Computed values

Co3Cu5 (space group P4/mmm), (103) slab
functional: r2SCAN meta-GGA
work function φ: 4.7 eV